First-principles data

When LaY2Pt [Cmcm] is calculated with r²SCAN, the magnetisation μ_0M is 0.10 T and the Fermi-level spin polarization is 26 %.

We ran r2SCAN+rVV10 shifted to the HSE06 gap on Rb2MgSnS4 [I-4, tetragonal] and found that its zero-frequency electronic refractive index is 2.02, its high-frequency dielectric constant is 4.10, its refractive index n (λ = 589 nm) is 2.11, its double refraction at long wavelengths is 0.100, its birefringence at 589 nm is 0.110 and its V-number is 16.

We ran r2SCAN+rVV10 on CsSmMgTe3 [Cmcm, orthorhombic] and found that its effective mass of holes in the a direction is 0.23 m0, its c-axis hole effective mass is 2.2 m0 and its hole effective mass along b is 2.4 m0.

When Sc2Mg2CuAuZn2 [P-4m2, tetragonal] is calculated with r²SCAN, the Im ε_inter at ħω = 0.5 eV is 50, the Im ε_inter at ħω = 0.75 eV is 51, the Im ε_inter at ħω = 1 eV is 35, the Im ε_inter at ħω = 1.25 eV is 24, the Im ε_inter at ħω = 1.5 eV is 13 and the Im ε_inter at ħω = 2 eV is 7.5.

When Cu3Au3Al2 [Pmmm] is calculated with r²SCAN, the Im ε_inter at ħω = 0.5 eV is 44, the Im ε_inter at ħω = 0.75 eV is 21, the Im ε_inter at ħω = 1 eV is 11, the Im ε_inter at ħω = 1.25 eV is 7.5, the Im ε_inter at ħω = 1.5 eV is 6.0 and the Im ε_inter at ħω = 2 eV is 8.6.

We ran r2SCAN shifted to the HSE06 gap on Yb3AgO6 [P-1] and found that its n(589 nm) at 32° from the a axis is 2.19, its n(589 nm) at 37° from c is 2.73 and its principal refractive index at 589 nm (34° from b) is 3.01.

When AuSnAsTe3 [P2_1/m, monoclinic] is calculated with r2SCAN+rVV10 shifted to the HSE06 gap, the index of refraction for b-polarized light (589 nm) is 4.63, the principal refractive index at 589 nm (axis close to the bc-plane normal) is 4.03 and the n(589 nm) at 4° from c is 4.99.

We ran r²SCAN on Na2Li2B2O5 [Cmcm, orthorhombic] and found that its splitting of the top two valence bands is 0.00 eV.